Simulation summary

HSE06-D3(BJ)//r²SCAN+rVV10 with a ωB97M-V cluster correction predicts that the etch step (*O)SiF3 + H2O(g) → *OH + SiF3(OH)(g) (H2O breaking the last Si-O back bond; once the site has reacted with 2 HF) on amorphous SiO₂ surface with 1.4 free OH/nm² (at the Si atom initially coordinated to three F at 1.56, 1.57 and 1.58 Å and one O at 1.59 Å, breaking the 1.59 Å bond, 1.45 nm² supercell) (remark: r2SCAN+rVV10 missed its lab check on barriers; a higher saddle may lie on the way; one patch of a glass that a learned potential made; one site of one small amorphous model; the surface is metastable, as it has a lower form) has an Ea (from the adsorbed state) of 1.15 eV, a relative TS energy (separated reactants = 0) of 0.59 eV and an Ea,rev (from adsorbed products) of 0.96 eV.